TPSS gives hexagonal YSi2 (shear strain of +3.6% between the [0001] and [1-100] directions) an electronic density of states near the Fermi level (within about 0.2 eV) of 0.568 states/eV per atom and an average v_F of 7.166 10⁵ m/s.